Ta4ReSe10 [Cm, monoclinic] by BEEF-vdW -> volume 23.4 A^3/atom
Mg4AuCu2Al [C2/m], +1.5% shear strain between [100] and [010] by DFT (r2SCAN) -> calculated band gap 0.00 eV
Fe6GaMg [P4/mmm] by DFT (PBEsol) (remark: without LO-TO splitting) -> highest Γ-point phonon frequency 372 cm⁻¹
Rb3PoF [Pm-3m] by DFT-LDA -> hole effective mass (harmonic mean over directions) 0.465 m₀, GH 14.92 GPa, E_VRH 37.46 GPa, C11 49.74 GPa, C12 13.34 GPa
In4GaP4Sb [Imm2] by MACE-MPA-0 (machine-learned potential) (remark: without LO-TO splitting) -> highest Γ-point phonon frequency 317 cm⁻¹
Rb2GeH5F [I4mm, tetragonal] by PET-MAD-S 1.6 (machine-learned potential) (remark: without LO-TO splitting) -> highest Γ-point phonon frequency 1826 cm⁻¹
WMoRuCo5 [P1, triclinic] by HISS -> electronic DOS in a window of about ±0.4 eV centered on the Fermi energy 0.358 states/eV per atom
Ga5Sb2AsSe3 [Pmm2, orthorhombic] by hybrid DFT (HSE06) -> calculated band gap 0.98 eV
LiVOsSn [F-43m, cubic], keeping the LiNbOsSn lattice by DFT (PBEsol) -> GH 41.58 GPa, E_VRH 112.5 GPa, C11 181.0 GPa, C12 100.9 GPa, C44 42.64 GPa
ordered Sn0.5Ge0.5Se [R-3m, rhombohedral], uniaxial strain ∥ [11-20]: +2% by mBEEF -> E_strain 1.745 meV per atom, applied uniaxial stress (σ > 0 for tension) 1.337 GPa
Al7P3AsSb3 [Imm2, orthorhombic] by DFT (r2SCAN) (remark: doubtful: it includes the strain energy of another functional's geometry) -> E_f -0.10 eV per atom
FeCo2B [Pnma, orthorhombic], biaxial ε∥ = -1.2%, (010) plane by DFT (PBEsol) -> volume 9.1 A^3/atom